Simulation summary

[DFT (r2SCAN)] Al_Ga + H near the interface of amorphous SiO2 on amorphous InGaZnO4, a-InGaZnO4 side of interface 1, d = 0.3 Å (remark: one site in one model; not checked against measurements): DFT reaction energy of passivation against H2 molecules, EF at mid-gap in amorphous InGaZnO4 (negative values exothermic) = -1.62 eV